Calculated properties

Crystal, Space group, Case, Theory, Remark, Result
LiO4ScZn2, "I-42m, no. 121", -, r²SCAN, without LO-TO splitting, top optical phonon 620 cm-1
CsLiSeO4, F-43m, -, PBEsol, -, Poisson's ratio (Hill average) 0.328; longitudinal speed of sound in a polycrystal 3.995 km/s; transverse speed of sound in a polycrystal 2.023 km/s; elastic Debye temperature 251.3 K
In3P2As, P3m1, -, GW (G0W0 from PBE), -, calculated smallest direct gap 0.669 eV
FeV3, "Pm-3n, no. 223", -, PBEsol, -, lowest optical phonon at the zone centre (negative if imaginary) 183.8 cm⁻¹
Lu2PtO2, I4/mmm, on the lattice of La2PtO2, r²SCAN, -, density of states within about 0.2 eV of the Fermi level 0.070 states/eV per atom
Ag3Hf2TiZr6, "Cmmm, no. 65", biaxially strained by +1.5% in the (001) plane, PBEsol, -, "density of states within about 0.4 eV of the Fermi level 0.858 states/eV per atom; energy relative to the unstrained cell 3.104 meV/atom; mean in-plane stress, positive in tension 1.425 GPa"
ScMoN3, Ama2, -, r²SCAN+rVV10, -, calculated band gap 0.95 eV
1T-S2V, "P-3m1, no. 164", "+1.12% shear, axes [11-20] and [0001]", r²SCAN+D3(BJ), -, calculated band gap 0.00 eV
MgAs2, I4122, -, HSE06, -, volume 24.2 Å³/atom
Ba2FeLaO6, "Fm-3m, no. 225", -, HSE06, not the ground state, net moment 0.30 μB/atom
CGe5Si2, "P3m1, no. 156", -, HSE06, -, volume 19.3 Å³/atom
LaThN2I, P21/m, at 3 GPa, HISS+SOC, without LO-TO splitting, top optical phonon 641 cm-1
KBrCl2, P63/mmc, -, PBEsol, -, volume 39.6 Å³/atom
GaB2N2P, P3m1, -, vdW-DF3-opt2, -, energy of formation -0.22 eV/atom
Lu4SSe5, "Pm, no. 6", -, PET-MAD-S 1.6 (machine-learned potential), -, shear modulus (Hill average) 26.17 GPa; Young's modulus (Hill average) 65.18 GPa; Poisson's ratio (Hill average) 0.245; longitudinal speed of sound in a polycrystal 3.335 km/s; transverse speed of sound in a polycrystal 1.938 km/s; elastic Debye temperature 213.8 K
SiTi3, "I4/mmm, no. 139", with the lattice vectors of Ti3Ge, PBEsol, -, phonon-limited resistivity at 300 K 50.5 μΩ cm
I2Sr2Te, "P-3m1, no. 164", biaxially strained by +2% in the (0001) plane, vdW-DF-cx, -, lowest optical phonon at the zone centre (negative if imaginary) 47.15 cm⁻¹
Hg3SSe2, "Cmc21, no. 36", -, PBEsol, without LO-TO splitting, top optical phonon 260 cm-1
GaLaO3, "P63/mmc, no. 194", -, GAM, doubtful: it includes the strain energy of another functional's geometry, energy of formation -2.36 eV/atom
Se2Te2VZr, "P2/m, no. 10", with the lattice vectors of ZrHfSe2Te2, M06-SX, -, calculated band gap 0.00 eV
1T-HfS2, -, +2% [1-100] uniaxial strain, GW (G0W0 from HSE06), -, calculated smallest direct gap 3.128 eV
EuAgTeF, P4/nmm, on the lattice of EuAgSeF, SevenNet-0 (machine-learned potential), -, lowest optical phonon at the zone centre (negative if imaginary) 56.15 cm⁻¹
At4CdZn, "P2221, no. 17", -, DD-RSH-CAM, -, calculated smallest direct gap 3.199 eV
BrClO4Pb2Sb2, "Amm2, no. 38", -, HSE06, -, calculated band gap 2.82 eV